crystal  symmetry  method  static dielectric constant
KLiO  Cmce  r²SCAN  9.3
erbium trichloride (ErCl3)  C2/m  r²SCAN and r²SCAN+rVV10  5.4
Sc3AlO6  R-3  r²SCAN  13.2
Zn2TaN3  Cmc2_1  r²SCAN  12.1